Computed values

With PBE0-D3(BJ)/SMD//B3LYP-D4 with 12 explicit outer waters, we obtain for [Ni(C2HO4)(H2O)5]⁺ = [Ni(C2O4)(H2O)4] + H2O + H⁺ (aqueous) (ligand, in any protonation state: oxalate) (remark: the same calculation in ωB97M-V/SMD missed its lab check; the method's mean absolute error on like measurements is 2.2 log units) a pK_a at 25 °C of -3.1.